DFT results

* Zr₂Ir₂SnAl in P6̄m2, No. 187, with the lattice vectors of Zr₂Ir₂GaAl: rMGGAC density of states within about 0.2 eV of the Fermi energy 0.640 states/eV per atom
* rhombohedral phosphorus, +1% strain along [11̄00], no Poisson relaxation: N12 density of states within about 0.2 eV of the Fermi energy 0.137 states/eV per atom
* NbMo in C2/m, No. 12: optPBE-vdW density of states within about 0.2 eV of the Fermi energy 0.663 states/eV per atom
* Cu₂In₃Sb₂ in C2/m, No. 12: HSE12 density of states within about 0.2 eV of the Fermi energy 0.316 states/eV per atom
* FePd₆Ni₂ in Fmmm, No. 69, biaxially strained by +2.4% in the (001) plane: BEEF-vdW density of states within about 0.2 eV of the Fermi energy 0.892 states/eV per atom, spin polarization near the Fermi level -59.15 %, maximum local spin moment 3.180 Bohr magnetons
* HfPdPtAl in F-43m: DFT-HSE06 density of states within about 0.2 eV of the Fermi energy 0.420 states/eV per atom, average band velocity magnitude at EF 6.074 10⁵ m/s
* Ta3Ti2W3 in Immm: DFT-HSE06 density of states within about 0.2 eV of the Fermi energy 0.694 states/eV per atom
* CrPd₂Ag in P4/mmm, No. 123, under an applied pressure of 8 GPa: DFT-r2SCAN density of states within about 0.2 eV of the Fermi energy 0.618 states/eV per atom, average band velocity magnitude at EF 4.281 10⁵ m/s, spin polarization near the Fermi level 61.37 %, maximum local spin moment 3.593 Bohr magnetons, mL (most magnetic element) 0.013 Bohr magnetons
* η2-AlCu, biaxially strained by +1.5% in the (001) plane: BLYP density of states within about 0.2 eV of the Fermi energy 0.222 states/eV per atom, E_strain 3.928 meV per atom, average in-plane stress (tensile positive) 2.742 GPa
* A15 V₃Al, biaxially strained by +0.5% in the (001) plane: BEEF-vdW density of states within about 0.2 eV of the Fermi energy 1.893 states/eV per atom, average in-plane stress (tensile positive) -0.542 GPa
* HfV6Mn2 in C2/m: rMS-RPBEl density of states within about 0.2 eV of the Fermi energy 1.007 states/eV per atom
* Cu₂CdGeSe₂Te₂ in Fmm2, No. 42, uniaxially strained by -1.6% along [100]: DFT-r2SCAN density of states within about 0.2 eV of the Fermi energy 0.024 states/eV per atom, E_strain 1.404 meV per atom, uniaxial tensile stress (negative in compression) -1.064 GPa
* Sn₂ZrS₃Te₃ in P3m1, No. 156, uniaxially strained by -0.8% along [112̄0]: DFT (LDA) density of states within about 0.2 eV of the Fermi energy 0.280 states/eV per atom
* CoPdNi3 in Imm2: DFT-PBEsol density of states within about 0.2 eV of the Fermi energy 1.356 states/eV per atom, spin polarization near the Fermi level -76.44 %, maximum local spin moment 1.801 Bohr magnetons
* Pt₂CuZn in I4/mmm, No. 139: DFT-r2SCAN density of states within about 0.2 eV of the Fermi energy 0.328 states/eV per atom, average band velocity magnitude at EF 8.571 10⁵ m/s, isotropic shear modulus μ (Hill approximation) 61.62 GPa, isotropic Young's modulus in the Voigt–Reuss–Hill (VRH) scheme 167.7 GPa, elastic stiffness constant C11 274.1 GPa, elastic stiffness constant C12 162.5 GPa
* SnCd₄SSe₄ in R3m, No. 160: r2SCAN+rVV10 density of states within about 0.2 eV of the Fermi energy 0.091 states/eV per atom
* Ge₃Si₄C₃ in Cm, No. 8, under an applied pressure of 8 GPa: PBEsol+D3(BJ) (remark: doubtful: the cell's symmetry or starting geometry may have kept it from a lower structure) density of states within about 0.2 eV of the Fermi energy 0.137 states/eV per atom
* LiMgPtSb in F4̄3m, No. 216: LAK density of states within about 0.2 eV of the Fermi energy 0.090 states/eV per atom
* Ca₂WInO₆ in Fm3̄m, No. 225: LAK (remark: doubtful: the average over energy may be far from the value at the Fermi level itself, and can even change the other way) density of states within about 0.2 eV of the Fermi energy 0.732 states/eV per atom
* HgTaNi₂ in P4/mmm, No. 123: HSEsol density of states within about 0.2 eV of the Fermi energy 0.247 states/eV per atom, average band velocity magnitude at EF 6.788 10⁵ m/s
* Ga₃AsTe₃ in R3m, No. 160: optB88-vdW density of states within about 0.2 eV of the Fermi energy 0.286 states/eV per atom
* HfNiSi₃ in P2/m, No. 10, biaxially strained by -1.6% in the (100) plane: DFT-r2SCAN density of states within about 0.2 eV of the Fermi energy 0.168 states/eV per atom, E_strain 8.511 meV per atom, average in-plane stress (tensile positive) -5.855 GPa
* PdCuAuIn in Pmmm, No. 47, under an applied pressure of 1.5 GPa: vdW-DF-C09 density of states within about 0.2 eV of the Fermi energy 0.382 states/eV per atom, average band velocity magnitude at EF 7.468 10⁵ m/s
* zinc blende vanadium monosulfide: vdW-DF-cx density of states within about 0.2 eV of the Fermi energy 0.551 states/eV per atom, average band velocity magnitude at EF 3.901 10⁵ m/s, spin polarization near the Fermi level -4.72 %, maximum local spin moment 2.028 Bohr magnetons